Compound	Symmetry	Theory	Logarithmic volume derivative of the magnetic moment	Modulus of hydrostatic compression [GPa]
Co3SnTi2	P-3m1, no. 164	r2SCAN meta-GGA	1.70	168
Co6MgTi5	Immm, no. 71	r2SCAN meta-GGA	1.97	150